LAK ΔSCF on r2SCAN geometries gives an O atom (neighbours Ga at 1.84 Å (which has 4 O), Zn at 1.94 Å (4 O), Zn at 1.97 Å (4 O), In at 2.52 Å (6 O)) in amorphous InGaZnO4 (cooled at 270 K/ps) (defect-free, quenched sample 5) (remark: not checked against measurements; a learned potential made the glass) a core-level O 1s binding-energy shift (relative to its element's mean in the defect-free film) of 0.47 eV.
PBEsol at r2SCAN's lattice gives K_i–C_O in quartz (SiO2) (P3_221, no. 154) (charge +1, C1 symmetry, local vibrational mode: the only one, an asymmetric Si-C-Si stretch, in a phonon gap) (remark: its lab check passed, but had no case like this) a harmonic wavenumber of 1009 cm-1.